Simulation summary

| compound | space group | case | theory | remark | substitutional energy [eV] |
|---|---|---|---|---|---|
| orthorhombic SiC | Imm2, #44 | Ga on the Si site (site 2 of 3), 1 out of 15 | DFT-LDA | doubtful: it includes the strain energy of another functional's geometry | 1.01 |
| TiSnS4 | P-3m1 | Br substituting for S (next to 3 Ti), under -1.2% of biaxial strain in the (0001) plane, 1 in 16 | DFT-LDA | - | -0.57 |